{"compound": "tetragonal Na3SbS4", "space_group": "P-421c", "method": "r2SCAN meta-GGA", "powder d [pm/V]": 11.9, "largest d with pump and harmonic polarised alike [pm/V]": 16.3, "Miller ratio [pm/V]": 0.339}